| formula | theory | ΔS‡ (298 K, 1 bar, doublet path, vs. separated reactants) [J/(mol K)] | ZPE(TS) − ΣZPE(isolated reactants) for the doublet path [kJ/mol] |
|---|---|---|---|
| the gas-phase abstraction Mo((CH3)3CN)2(N(CH3)2)2 + OH → Mo(CH3C(CH2)(CH3)N)((CH3)3CN)(N(CH3)2)2 + H2O | ωB97X-D3(BJ) | -158.8 | -3.8 |